Calculated properties

- conversion of adsorbed CH2CH(O)CCH and adsorbed oxygen into adsorbed CHCCH(CH)O and adsorbed OH on Ir(100): rev-vdW-DF2 (remark: not checked against measurements) reaction energy with each species adsorbed separately -0.24 eV
- reaction Rh(cyclo[CH2CHCHCHCHCH])(MeCp)* → Rh(MeCp)* + cyclo[CH2CHCHCHCHCH]* on Rh(100): r2SCAN+rVV10//rev-vdW-DF2 (remark: this method puts whole depositions too far uphill; a bond is so stretched that an adsorbate may be little more than its pieces; a ligand is bound by another atom than usual; an adsorbate's ring lies on the surface, and has nearly left its metal) reaction energy with each species adsorbed separately -0.52 eV